Within DFT (r2SCAN), monoclinic HfO2 (-111) twin boundary, Y on Hf site (Hf-site substitutional, d = 2.0 Å from the boundary plane, q = -1, 1 solute per 1.32 nm² of boundary area) (remark: not checked against measurements; no finite-size charge correction; the two grains differ in potential) is found to have an E_seg vs. substitutional solute in bulk HfO2 (E_seg < 0: segregation favored) of -0.37 eV.